First-principles data

crystal & space group & system & method & remark & result \\
\hline
orthorhombic Bi2OS2 & Cmme, no. 67 & arsenic at the sulfur position (As_{S}) (4-fold site), 1 in 12 & rVV10 & - & energy of substitution 1.8 eV \\
tetragonal CaMgGa2 intermetallic & P4/mmm, no. 123 & aluminum at the magnesium position (Al_{Mg}), 1 in 8 & optPBE-vdW & - & near-Fermi-level density of states (DOS, window half-width ≈ 0.4 eV) 0.352 states/eV per atom \\
trigonal MgPd3Cu2 intermetallic & P-3m1, no. 164 & (10-10) surface, 14.7 Å film & PET-MAD-S 1.6 (machine-learned potential) & - & surface energy per unit area 1.7 J m⁻² \\
MnMoP2 & P63/mmc & (11-20) surface, 4.8 Å film & HSE & doubtful: it includes the strain energy of another functional's geometry & surface energy per unit area 1.9 J m⁻² \\
tetragonal Ti2WCu intermetallic & P4/mmm, no. 123 & neutral tungsten-site vacancy (V_{W}), 32-atom cell, from the pure elements & MACE-MPA-0 (machine-learned potential) & - & formation energy 1.9 eV \\
triclinic RbO8 (rubidium oxide) & P-1, no. 2 & barium at the rubidium position (Ba_{Rb}), 16.7% Ba & rVV10 & - & cell parameter a 5.243 Å; lattice constant b 5.269 Å; lattice constant c 5.490 Å; average distance from the impurity site to the 20 nearest atoms 3.094 Å; atomic volume change ΔΩ/Ω0 -0.792 % \\
orthorhombic NiIn2 intermetallic & Fddd, no. 70 & (010) surface, 7.0 Å film & GGA-PBEsol & - & near-Fermi-level density of states (DOS, window half-width ≈ 0.2 eV) 0.576 states/eV per atom \\
tetragonal SrAu2Ag2 intermetallic & I4/mmm, no. 139 & (100) surface, 8.3 Å film & HSE & doubtful & near-Fermi-level density of states (DOS, window half-width ≈ 0.2 eV) 0.346 states/eV per atom \\
monoclinic Ga2Te2BrI & Cm, no. 8 & neutral antisite tellurium on the iodine sublattice (Te_{I}), 36-atom cell & vdW-DF2 & - & net spin magnetic moment per cell 1.013 μ_B; largest single-site spin moment (m_max) 0.358 μ_B \\
baryte (BaSO4) & - & (100) surface, 4.4 Å film & vdW-DF3-opt1 & - & IP 6.8 eV \\
hexagonal WSi2 & - & erbium at the tungsten position (Er_{W}), 1 in 9 & r²SCAN & doubtful & net spin magnetic moment per cell 2.9 μ_B; largest single-site spin moment (m_max) 2.997 μ_B \\
YAlGe & I4/mmm & Ga substituting for Al, 1 in 10 & PET-MAD-S 1.6 (machine-learned potential) & - & energy of substitution 0.1 eV \\